Calculated properties

At the DFT (PBEsol) level, the band of the scissor of SiH2 bonded to two Si (one mode per cell) at the reacting site after the step Si2H6(g) → Si2H5* + H* (at an adatom and the nearest rest atom (bare Si and bare Si)) on clean Si(111)-2×2 with adatoms (1.5 nm² supercell) (remark: not checked against measurements; the product may have lower forms) shows an IR intensity per cell with the field normal to the surface of 0.0 km/mol. At the r²SCAN+rVV10 level, the band of the bend of CH bonded to two C and Hf (mixed with the C-C stretch of CH bonded to two C and Hf; the 3rd highest in wavenumber of 6 such; 2 modes per cell) at the reacting site after the step O-H* + O-Hf(C5H5)(NMe2)2* → (O)2Hf(C5H5)(NMe2)* + HNMe2 (earlier: HfCp(NMe2)3 binds at O-H and loses NMe2 as HNMe2) on amorphous SiO<sub>2</sub> slab bearing 4.1 OH per square nanometer of surface (1.5 nm² supercell) (remark: not checked against measurements; one small patch, and a learned potential made the glass; the product may have lower forms) shows an IR intensity per cell with the field normal to the surface of 3.0 km/mol.